Simulation summary

1. Li2SrPbI6 (R3): r2SCAN+rVV10 energy of formation -1.32 eV/atom